Relaxed structures from a DFT study of Si on Ga's site at the Ga core of the perfect 60° dislocation in GaAs (F-43m)

They can include metastable forms and reference structures, such as a clean host or a free molecule. Learned potentials proposed many of the starting structures, and made any amorphous part.

The defect in the dipole's cell (As288Ga287Si, charge +1), relaxed in r2SCAN:
576
Lattice="18.9511 -19.7375 -0.8986 22.6495 19.7375 0.508 0 0 16.0337" pbc="T T T"
As 24.833 -0.433 -0.221
As 23.023 -3.705 0.016
Ga 18.337 -2.88 0
Ga 25.329 -2.869 0.015
Ga 23.186 -6.169 0.144
As 16.102 -3.754 0.088
As 20.644 -16.859 0.212
Ga 23.026 -16.025 0.209
As 23.19 -13.558 0.238
As 25.607 -10.274 0.232
Ga 20.932 -9.45 0.225
As 20.879 -6.989 0.165
As 27.96 -6.921 0.207
Ga 16.27 -6.194 0.225
As 30.341 -3.441 0.185
Ga 16.13 -16.03 0.271
As 16.278 -13.578 0.329
Ga 25.554 -12.767 0.254
Ga 18.584 -12.737 0.268
As 18.627 -10.282 0.269
Ga 27.953 -9.445 0.273
Ga 30.3 -6.005 0.274
Ga 14.072 -9.479 0.388
As 14.013 -7.058 0.393
Ga 11.644 -3.019 0.419
As 11.137 -0.644 0.387
As 11.785 -10.288 0.514
Ga 32.868 -2.761 0.494
Ga 9.475 -6.369 0.624
As 7.162 -7.048 0.728
As 9.47 -3.987 0.748
As 40.418 -0.435 0.668
As 33.505 -0.333 0.727
Ga 35.924 0.45 0.701
As 36.464 2.87 0.839
Ga 5.168 -2.857 0.879
Ga 32.168 3.985 1.003
Ga 34.448 7.046 0.962
As 5.707 -0.441 1.075
Ga 8.134 0.329 1.07
Ga 1.194 0.443 1.051
As 8.821 2.742 1.14
As 32.126 6.368 1.061
As 29.891 3.149 1.172
Ga 27.556 7.077 1.241
Ga 29.814 10.284 1.166
Ga 11.356 3.447 1.266
As 11.314 5.999 1.252
Ga 13.649 6.919 1.328
As 13.656 9.442 1.276
As 27.523 9.495 1.26
Ga 15.999 10.269 1.35
Ga 25.33 13.589 1.343
Ga 25.431 3.758 1.408
As 18.402 6.153 1.408
As 25.308 6.197 1.355
Ga 20.705 6.985 1.404
As 20.666 9.446 1.378
Ga 22.969 10.285 1.354
As 23.025 12.74 1.383
As 16.062 12.759 1.355
Ga 18.422 13.556 1.399
As 25.501 16.04 1.423
As 14.445 -0.545 1.544
As 16.25 2.834 1.463
As 23.206 2.863 1.503
Ga 18.55 3.688 1.491
As 18.617 16.021 1.461
Ga 20.993 16.865 1.469
Ga 16.673 0.385 1.668
Ga 23.618 0.427 1.731
As 21.367 -0.44 1.751
As 28.361 -0.297 1.767
Si 30.244 1.013 1.946
As 19.523 -3.716 2.026
Ga 21.798 -2.881 1.988
As 26.633 -3.622 2.066
Ga 14.933 -2.929 2.074
Ga 29.001 -2.779 2.141
Ga 19.54 -16.019 2.225
Ga 22.044 -12.729 2.243
As 22.1 -10.261 2.231
Ga 24.431 -9.445 2.226
As 17.423 -7.013 2.229
As 24.403 -6.962 2.163
Ga 19.701 -6.17 2.161
Ga 26.734 -6.121 2.187
As 17.2 -16.881 2.262
As 19.713 -13.56 2.264
Ga 15.182 -12.729 2.347
As 29.117 -10.321 2.295
Ga 17.486 -9.459 2.278
As 31.476 -6.893 2.31
As 15.199 -10.295 2.377
Ga 12.873 -6.263 2.415
As 12.75 -3.851 2.402
Ga 10.643 -9.517 2.542
Ga 33.852 -6.127 2.456
As 34.009 -3.639 2.509
As 10.615 -7.121 2.601
Ga 36.447 -2.865 2.572
As 36.958 -0.433 2.697
Ga 39.349 0.425 2.684
Ga 32.555 0.748 2.729
Ga 6.073 -6.207 2.757
Ga 8.46 -3.096 2.795
As 6.157 -3.776 2.858
Ga 35.468 3.787 2.862
As 35.535 6.209 2.946
As 2.267 -0.416 3.048
As 33.158 3.091 2.985
As 9.047 -0.729 3.097
Ga 4.647 0.436 3.078
As 5.204 2.863 3.109
Ga 7.653 3.618 3.139
Ga 31.003 7.126 3.096
As 30.966 9.523 3.149
As 7.759 6.111 3.163
As 28.722 6.324 3.23
Ga 10.138 6.885 3.235
As 12.666 2.703 3.309
Ga 28.732 3.923 3.25
Ga 12.486 10.311 3.26
Ga 26.391 10.308 3.281
As 26.425 12.742 3.33
Ga 13.145 0.233 3.426
As 26.58 2.923 3.425
Ga 14.985 3.635 3.424
As 14.876 6.121 3.356
As 21.879 6.163 3.414
Ga 17.202 6.966 3.399
Ga 24.153 7.014 3.365
As 17.177 9.444 3.363
As 24.11 9.46 3.35
Ga 19.505 10.265 3.382
As 19.569 12.73 3.4
Ga 21.898 13.566 3.397
Ga 24.431 16.889 3.442
As 19.763 2.858 3.521
Ga 22.033 3.709 3.493
As 22.094 16.023 3.462
As 17.899 -0.446 3.72
Ga 20.157 0.412 3.712
As 24.848 -0.433 3.766
Ga 27.059 0.533 3.768
As 23.024 -3.703 4.021
Ga 18.337 -2.879 4.008
Ga 25.331 -2.871 4.028
As 16.102 -3.754 4.096
As 20.645 -16.86 4.22
Ga 23.026 -16.025 4.217
As 23.19 -13.558 4.246
As 25.607 -10.275 4.241
Ga 20.932 -9.45 4.232
As 20.879 -6.988 4.172
As 27.958 -6.922 4.218
Ga 16.27 -6.193 4.233
Ga 23.186 -6.169 4.151
As 30.343 -3.449 4.216
Ga 16.124 -16.031 4.277
As 16.276 -13.579 4.337
Ga 25.554 -12.768 4.261
Ga 18.583 -12.738 4.275
As 18.626 -10.282 4.276
Ga 27.952 -9.445 4.28
Ga 30.3 -6.012 4.286
Ga 14.072 -9.478 4.397
As 14.014 -7.057 4.401
Ga 11.645 -3.018 4.427
As 11.137 -0.644 4.396
As 11.787 -10.287 4.523
Ga 32.863 -2.745 4.504
Ga 9.476 -6.368 4.633
As 7.162 -7.047 4.737
As 40.422 -0.437 4.675
As 33.425 -0.306 4.728
Ga 35.877 0.455 4.696
As 9.471 -3.987 4.757
As 36.454 2.869 4.85
Ga 5.168 -2.857 4.888
Ga 32.137 3.977 5.031
Ga 34.449 7.047 4.974
As 5.705 -0.441 5.084
Ga 8.133 0.329 5.079
Ga 1.197 0.443 5.059
As 8.821 2.741 5.149
As 32.133 6.362 5.075
As 29.912 3.098 5.181
Ga 29.815 10.285 5.177
Ga 11.356 3.447 5.275
As 11.314 5.999 5.26
Ga 13.649 6.919 5.336
Ga 27.558 7.082 5.261
As 13.656 9.442 5.285
As 27.523 9.499 5.268
Ga 25.432 3.755 5.441
As 18.402 6.153 5.417
As 25.311 6.195 5.364
Ga 20.706 6.985 5.414
As 20.667 9.446 5.387
Ga 15.999 10.269 5.359
Ga 22.97 10.285 5.362
As 23.025 12.74 5.391
As 16.062 12.759 5.364
Ga 18.422 13.556 5.407
Ga 25.33 13.589 5.352
As 25.5 16.04 5.431
As 16.251 2.833 5.471
As 23.206 2.859 5.512
Ga 18.551 3.687 5.5
As 18.617 16.021 5.469
Ga 20.993 16.864 5.476
As 14.445 -0.545 5.553
Ga 16.674 0.385 5.676
Ga 23.63 0.424 5.736
As 21.373 -0.44 5.752
As 28.275 -0.362 5.798
As 19.523 -3.715 6.034
Ga 21.799 -2.881 5.996
As 26.604 -3.661 6.077
Ga 14.933 -2.929 6.082
Ga 28.946 -2.787 6.142
Ga 30.257 0.901 6.143
Ga 19.536 -16.021 6.231
As 22.094 -10.268 6.239
Ga 24.424 -9.456 6.235
As 17.424 -7.011 6.237
As 24.389 -6.978 6.172
Ga 19.703 -6.17 6.169
Ga 26.716 -6.144 6.199
As 17.196 -16.883 6.268
As 19.709 -13.563 6.272
Ga 22.04 -12.734 6.25
As 29.117 -10.321 6.304
Ga 17.488 -9.457 6.286
As 31.476 -6.892 6.321
Ga 15.186 -12.724 6.357
As 15.202 -10.291 6.386
Ga 12.873 -6.263 6.423
As 12.75 -3.851 6.411
Ga 33.852 -6.123 6.462
As 34.01 -3.634 6.512
Ga 10.642 -9.518 6.55
As 10.615 -7.121 6.609
Ga 36.446 -2.862 6.577
As 36.944 -0.429 6.685
Ga 39.339 0.424 6.68
Ga 6.074 -6.206 6.766
Ga 8.46 -3.096 6.803
Ga 32.568 0.742 6.821
As 6.157 -3.776 6.866
Ga 35.468 3.796 6.876
As 33.175 3.092 6.998
As 35.543 6.216 6.956
As 9.047 -0.729 7.106
As 2.265 -0.416 7.057
Ga 4.646 0.436 7.087
As 5.203 2.863 7.117
Ga 7.652 3.618 7.148
Ga 30.997 7.122 7.103
Ga 28.754 3.91 7.192
As 7.759 6.111 7.172
As 28.718 6.315 7.242
Ga 10.138 6.886 7.243
As 30.966 9.52 7.158
As 12.667 2.703 7.317
Ga 12.486 10.312 7.269
Ga 26.392 10.308 7.291
As 26.425 12.742 7.339
Ga 13.146 0.233 7.436
As 26.594 2.915 7.438
Ga 14.986 3.634 7.432
As 14.877 6.121 7.364
As 21.88 6.161 7.421
Ga 17.203 6.966 7.407
Ga 24.156 7.014 7.375
As 17.177 9.444 7.372
As 24.111 9.46 7.359
Ga 19.505 10.265 7.391
As 19.569 12.731 7.409
Ga 21.898 13.566 7.405
As 19.763 2.857 7.529
Ga 22.034 3.706 7.503
As 22.093 16.024 7.471
Ga 24.43 16.889 7.451
As 17.903 -0.446 7.726
Ga 20.163 0.412 7.718
Ga 27.029 0.497 7.743
As 24.816 -0.437 7.79
As 23.015 -3.711 8.031
Ga 18.338 -2.88 8.016
Ga 25.318 -2.874 8.036
As 16.102 -3.753 8.104
As 20.641 -16.86 8.228
Ga 23.024 -16.026 8.225
As 25.606 -10.277 8.249
Ga 20.929 -9.453 8.241
As 20.875 -6.992 8.182
As 27.957 -6.925 8.226
Ga 16.271 -6.192 8.241
Ga 23.181 -6.175 8.161
As 30.335 -3.439 8.212
Ga 16.126 -16.032 8.287
As 16.278 -13.579 8.346
As 23.188 -13.559 8.254
Ga 25.553 -12.769 8.27
Ga 18.583 -12.739 8.284
As 18.625 -10.284 8.285
Ga 27.952 -9.446 8.289
Ga 30.297 -6 8.293
Ga 14.073 -9.476 8.405
As 14.015 -7.055 8.409
Ga 11.645 -3.018 8.436
As 11.137 -0.644 8.404
As 11.788 -10.285 8.531
Ga 32.874 -2.744 8.513
Ga 9.476 -6.369 8.641
As 7.162 -7.048 8.745
As 40.41 -0.434 8.679
Ga 35.916 0.448 8.714
As 9.471 -3.987 8.765
As 33.51 -0.325 8.76
Ga 5.168 -2.857 8.896
As 36.463 2.869 8.858
Ga 32.137 3.978 9.032
Ga 34.448 7.05 8.981
As 5.705 -0.441 9.092
Ga 8.133 0.329 9.087
Ga 1.189 0.443 9.065
As 32.134 6.364 9.081
As 8.821 2.741 9.157
As 29.902 3.115 9.17
Ga 29.814 10.284 9.184
Ga 11.356 3.447 9.283
As 11.314 6 9.268
Ga 13.649 6.919 9.345
Ga 27.559 7.079 9.263
As 13.656 9.442 9.294
As 27.523 9.497 9.279
Ga 25.436 3.75 9.431
As 18.403 6.153 9.425
As 25.311 6.192 9.373
Ga 20.707 6.985 9.421
As 20.667 9.446 9.395
Ga 15.999 10.271 9.366
Ga 22.97 10.285 9.371
As 23.025 12.74 9.4
As 16.06 12.762 9.372
Ga 18.421 13.559 9.415
Ga 25.33 13.588 9.361
As 25.501 16.04 9.44
As 16.251 2.833 9.479
As 23.206 2.861 9.522
Ga 18.551 3.687 9.508
As 18.615 16.024 9.476
Ga 20.99 16.866 9.485
As 14.448 -0.544 9.561
Ga 16.678 0.385 9.684
Ga 23.611 0.423 9.749
As 21.36 -0.442 9.768
As 28.272 -0.36 9.79
As 19.52 -3.717 10.043
Ga 21.794 -2.883 10.005
As 26.602 -3.661 10.082
Ga 14.935 -2.929 10.091
Ga 28.943 -2.777 10.141
Ga 30.266 0.901 10.073
Ga 19.538 -16.021 10.242
As 22.093 -10.269 10.247
Ga 24.423 -9.457 10.243
As 17.422 -7.013 10.246
As 24.388 -6.98 10.18
Ga 19.7 -6.172 10.178
Ga 26.714 -6.143 10.205
As 17.199 -16.882 10.279
As 19.71 -13.563 10.281
Ga 22.041 -12.735 10.26
As 29.117 -10.322 10.312
Ga 17.487 -9.458 10.295
As 31.474 -6.89 10.327
Ga 15.186 -12.725 10.364
As 15.202 -10.293 10.394
Ga 12.873 -6.262 10.431
As 12.751 -3.851 10.419
Ga 33.851 -6.125 10.473
As 34.009 -3.638 10.526
Ga 10.642 -9.517 10.558
As 10.616 -7.12 10.618
Ga 36.446 -2.863 10.589
As 36.962 -0.432 10.71
Ga 39.348 0.424 10.699
Ga 6.073 -6.206 10.774
Ga 8.46 -3.096 10.811
Ga 32.565 0.731 10.796
As 6.157 -3.776 10.875
Ga 35.466 3.794 10.88
As 33.174 3.084 10.998
As 35.543 6.214 10.962
As 9.047 -0.729 11.114
As 2.262 -0.415 11.063
Ga 4.644 0.436 11.094
As 5.202 2.863 11.125
Ga 30.997 7.123 11.106
Ga 7.652 3.618 11.156
Ga 28.752 3.91 11.184
As 7.758 6.11 11.18
As 28.72 6.314 11.25
As 30.966 9.521 11.166
As 12.667 2.703 11.326
Ga 10.137 6.885 11.252
Ga 12.485 10.314 11.277
Ga 26.393 10.306 11.3
As 26.425 12.741 11.349
Ga 13.147 0.233 11.443
As 26.593 2.917 11.439
Ga 14.986 3.635 11.44
As 14.877 6.121 11.372
As 21.879 6.163 11.431
Ga 17.203 6.967 11.415
Ga 24.155 7.015 11.379
As 17.177 9.445 11.379
As 24.11 9.461 11.367
Ga 19.505 10.266 11.398
As 19.569 12.731 11.416
Ga 21.898 13.567 11.413
As 19.762 2.858 11.538
Ga 22.032 3.708 11.508
As 22.092 16.025 11.478
Ga 24.429 16.89 11.459
As 17.9 -0.446 11.739
Ga 20.158 0.412 11.732
Ga 27.034 0.501 11.732
As 24.82 -0.435 11.795
As 23.015 -3.71 12.039
Ga 18.338 -2.88 12.026
Ga 25.317 -2.874 12.04
As 16.102 -3.754 12.113
As 20.644 -16.86 12.237
Ga 23.026 -16.026 12.234
Ga 20.929 -9.453 12.25
As 20.875 -6.992 12.19
As 27.956 -6.925 12.233
Ga 23.181 -6.175 12.168
As 30.332 -3.441 12.215
Ga 16.126 -16.032 12.297
As 23.189 -13.559 12.263
Ga 25.553 -12.769 12.279
Ga 18.583 -12.739 12.293
As 18.625 -10.284 12.294
As 25.606 -10.277 12.258
Ga 27.952 -9.446 12.297
Ga 16.271 -6.193 12.251
Ga 30.296 -6.001 12.299
As 16.277 -13.579 12.354
Ga 14.073 -9.477 12.413
As 14.014 -7.056 12.418
Ga 11.645 -3.018 12.444
As 11.138 -0.643 12.411
As 11.788 -10.286 12.539
Ga 32.865 -2.745 12.522
Ga 9.476 -6.369 12.649
As 40.422 -0.436 12.693
Ga 35.904 0.451 12.724
As 7.162 -7.047 12.754
As 9.471 -3.987 12.773
As 33.482 -0.319 12.762
Ga 5.167 -2.857 12.904
As 36.459 2.87 12.865
Ga 32.142 3.976 13.028
Ga 34.45 7.048 12.986
As 5.704 -0.441 13.1
Ga 8.132 0.328 13.095
Ga 1.196 0.443 13.076
As 32.135 6.362 13.084
As 8.821 2.742 13.165
As 29.911 3.097 13.163
Ga 29.814 10.285 13.191
Ga 11.355 3.447 13.291
As 11.313 6 13.277
Ga 27.561 7.075 13.27
As 13.656 9.443 13.302
As 27.524 9.494 13.289
Ga 25.43 3.757 13.424
As 18.402 6.153 13.433
As 25.31 6.197 13.379
Ga 13.649 6.92 13.353
Ga 20.705 6.986 13.429
As 20.666 9.447 13.403
Ga 15.999 10.269 13.375
Ga 22.969 10.285 13.378
As 23.025 12.741 13.408
As 16.062 12.759 13.38
Ga 18.422 13.556 13.424
Ga 25.33 13.59 13.368
As 25.5 16.041 13.448
As 16.25 2.833 13.488
As 23.205 2.862 13.529
Ga 18.55 3.688 13.517
As 18.618 16.021 13.485
Ga 20.994 16.864 13.494
As 14.445 -0.545 13.57
Ga 16.673 0.385 13.694
As 21.368 -0.44 13.779
As 28.271 -0.366 13.79
Ga 23.622 0.426 13.755
Ga 21.798 -2.881 14.014
As 19.523 -3.716 14.053
As 26.602 -3.662 14.088
Ga 14.933 -2.93 14.099
Ga 28.943 -2.784 14.146
Ga 30.261 0.893 14.101
Ga 19.539 -16.021 14.25
As 24.389 -6.978 14.188
Ga 19.702 -6.17 14.187
Ga 26.715 -6.144 14.212
As 17.2 -16.882 14.287
As 19.711 -13.563 14.29
Ga 22.041 -12.734 14.268
As 22.094 -10.268 14.256
As 29.117 -10.32 14.321
Ga 17.487 -9.458 14.303
Ga 24.424 -9.456 14.251
As 17.424 -7.012 14.255
As 31.476 -6.89 14.333
Ga 15.186 -12.726 14.373
As 15.201 -10.293 14.402
Ga 12.872 -6.263 14.44
As 12.75 -3.852 14.428
Ga 33.853 -6.127 14.48
As 34.013 -3.639 14.529
Ga 10.642 -9.518 14.566
As 10.615 -7.122 14.626
Ga 36.45 -2.865 14.596
As 36.961 -0.432 14.714
Ga 39.35 0.424 14.705
Ga 6.073 -6.206 14.782
Ga 8.46 -3.096 14.82
Ga 32.569 0.733 14.817
As 6.156 -3.776 14.883
Ga 35.469 3.794 14.89
As 33.171 3.086 15.001
As 35.541 6.214 14.971
As 9.047 -0.729 15.122
As 2.266 -0.415 15.075
Ga 4.647 0.436 15.104
As 5.204 2.863 15.134
Ga 28.739 3.903 15.149
Ga 31.001 7.124 15.107
Ga 7.653 3.618 15.165
As 7.759 6.111 15.189
As 30.965 9.521 15.173
As 12.666 2.703 15.334
As 28.726 6.307 15.261
Ga 10.138 6.886 15.261
Ga 12.486 10.313 15.285
Ga 26.392 10.308 15.307
As 26.582 2.928 15.441
Ga 14.985 3.635 15.449
As 14.876 6.121 15.381
As 21.878 6.163 15.438
Ga 17.202 6.966 15.424
Ga 24.153 7.015 15.387
As 17.177 9.444 15.388
As 24.11 9.461 15.375
Ga 19.505 10.265 15.407
As 19.569 12.731 15.426
As 26.425 12.742 15.356
Ga 21.898 13.566 15.422
Ga 13.144 0.233 15.452
As 19.762 2.858 15.546
Ga 22.032 3.709 15.516
As 22.093 16.024 15.488
Ga 24.43 16.89 15.468
As 17.9 -0.446 15.747
Ga 20.158 0.412 15.739
Ga 27.035 0.525 15.714
